Compound & Case & Theory & Remark & Result \\
\hline
bare W(110) & reaction ZrCp(NMe2)3 → Zr(C5H5)(NMe2)2* + NMe2* (ZrCp(NMe2)3 = (cyclopentadienyl)tris(dimethylamido)zirconium) at a full inhibitor layer of butanethiol (bound by BuSH → C4H9S* + ½ H2; 6.1 per nm²), 1.48 nm² cell, gas at 10 Pa & transition-state theory on rev-vdW-DF2//r²SCAN+rVV10 & not checked against measurements; a surface atom is drawn up, over an unknown barrier; from a constrained structure, not a true saddle; the final products' energy is unknown; with estimated vibrations & log10 of the site-normalized net reaction rate in s⁻¹ at 150 °C, with competing channels neglected -121.4; log10 of the site-normalized net reaction rate in s⁻¹ at 250 °C, with competing channels neglected -99.4; log10 of the site-normalized net reaction rate in s⁻¹ at 350 °C, with competing channels neglected -84.5 \\
amorphous Si3N4 with 4.3 NH2 and 4.3 NH per nm² & reaction N-H* + Al(iBu)3 → N-Al(iBu)2* + isobutane (Al(iBu)3 = triisobutylaluminium), 2.33 nm² cell & optB88-vdW//r²SCAN+rVV10 & r2SCAN+rVV10 missed its lab check on barriers; a lower path may exist; its edge-sharing tetrahedra may be unusually reactive; one patch of a glass that a learned potential made; the slab has a lower form & activation barrier relative to the adsorbed state 1.22 eV; ΔE‡ relative to the separated reactants -0.90 eV \\
Pt (111), bare & tricarbonyl(trimethylenemethane)ruthenium adsorbed on a full inhibitor layer of 3-hexyne (bound by hexyne → C6H9* + ½ H2; 3.0 per nm²), 1.67 nm² surface unit cell & transition-state theory on optB88-vdW//r²SCAN+rVV10 & not checked against measurements; with estimated vibrations & Arrhenius activation energy E$_a$,des for desorption of the intact molecule, T = 250 °C 0.66 eV; log10 of the first-order rate constant for molecular desorption in s⁻¹ at 150 °C 9.6; log10 of the first-order rate constant for molecular desorption in s⁻¹ at 250 °C 11.2; log10 of the first-order rate constant for molecular desorption in s⁻¹ at 350 °C 12.2 \\
uncovered Ru(0001) vs. GaN(0001) with fractional coverages of 0.75 for OH and 0.25 for H$_2$O on the outermost Ga sites & initial uptake of bis(ethylcyclopentadienyl)ruthenium with no inhibitor, precursor pressure of 10 Pa & transition-state theory on optB88-vdW//r²SCAN+rVV10 (no better than guessing on published processes) & r2SCAN+rVV10 missed its lab check on sticking probabilities; first steps on ideal surfaces, not a film's selectivity; the slab has a lower form; this approach missed its lab check on selectivity; uptake on GaN may be too low; uptake on Ru(0001) may be too high & log10 of the uptake rate ratio of Ru(0001) to GaN at 150 °C 22.1; log10 of the uptake rate ratio of Ru(0001) to GaN at 250 °C 18.9; log10 of the uptake rate ratio of Ru(0001) to GaN at 350 °C 16.7 \\